Calculated properties

## Cs2SnBr4Cl2 (I4/mmm), on the lattice of Rb2SnBr4Cl2
DFT-PBEsol results
static dielectric constant κ: 6.3

## Fe2 Ni1 Pt1 (Pmmm, #47), -1.6% (010) biaxial strain
LAK results
near-Fermi-level density of states (DOS, window half-width ≈ 0.2 eV): 0.508 states/eV per atom
mean Fermi velocity ⟨vF⟩: 5.247 10⁵ m/s
spin polarisation in the vicinity of the Fermi level: -51.78 %
highest spin moment of any atom: 3.065 μB

## Ge1 Sb2 Se2 Te2 (Imm2, #44)
PET-OMat-S (machine-learned potential) results
formation energy per atom: -0.09 eV per atom

## Br1 N2 Sc1 V2 (P-6m2, #187)
PW91 results
lowest zone-center optical phonon frequency (negative if imaginary): 51.42 1/cm

## Ir1 Li1 (P-6m2, #187)
DFT-r2SCAN results
remark: doubtful
mean Fermi velocity ⟨vF⟩: 3.992 10⁵ m/s

## F1 K3 Te1 (Pm-3m, #221), +1.2% (001) biaxial strain
DFT-PBEsol results
hole effective mass (harmonic mean over directions): 0.649 mₑ
strain energy Es: 1.055 meV/atom
mean in-plane stress (negative in compression): 0.581 GPa

## Fe1 Ru1 (P4/mmm, #123)
DFT-PBEsol results
remark: doubtful
atomic volume: 11.7 Å³/atom

## ordered Zr0.25Ti0.75O2 (Cm, #8), under 5 GPa pressure
CHGNet 0.3.0 (machine-learned potential) results
atomic volume: 12.6 Å³/atom

## TiCrN2 (P3m1), +1.5% uniaxial strain along [0001], other dimensions held
DFT-PBE results
magnetic moment per atom: 0.57 μ_B/atom

## Mo1 Se7 Te1 W3 (Cm, #8), shear strain of +1.12% between the [001] and [010] directions
GFN1-xTB (tight binding) results
calculated band gap: 1.01 eV

## indium(II) sulfide (P63mc, #186)
DFT-r2SCAN results
crystal density: 4.409 g/cm^3
average nearest-neighbor distance: 2.639 Å
lattice parameter a: 3.944 Å
cell parameter along the c axis: 8.214 Å
shortest distance between indium and a neighbouring atom: 2.639 Å
lab value: InS (Pnnm): density 5.18 g/cm³

## O6 Te1 W1 (P4/mbm, #127)
DFT-PBEsol results
electron band mass: 0.44 mₑ

## ordered W0.5Mo0.5N (P3m1, #156), -1.2% (0001) biaxial strain
DFT (LDA) results
near-Fermi-level density of states (DOS, window half-width ≈ 0.4 eV): 0.672 states/eV per atom

## Fe1 O2 Zn1 (P4/mmm, #123)
PW91 results
magnetic moment per atom: 1.01 μ_B/atom

## Ga1 O1 Rb1 Se1 (Pmm2, #25), using the KGaOSe cell parameters
PW91 results
calculated band gap: 0.00 eV

## Co3 Pd1 Si4 (R3, #146), +1% [0001] uniaxial strain
DFT-r2SCAN results
near-Fermi-level density of states (DOS, window half-width ≈ 0.2 eV): 0.414 states/eV per atom
strain energy Es: 0.964 meV/atom
uniaxial normal stress (compression negative): 2.587 GPa